First-principles data

AgTcO5P in #15 | r²SCAN | total magnetic moment per atom: 0.00 μB/atom
Pd3Ba2O4Cl2 in #139 | HSE06 | total magnetic moment per atom: 0.00 μB/atom
ErLiTe2 in #141 | r2SCAN+rVV10 (remark: 4f moments left out) | total magnetic moment per atom: 0.00 μB/atom
CsYS2 in R3m | HSE06 | total magnetic moment per atom: 0.00 μB/atom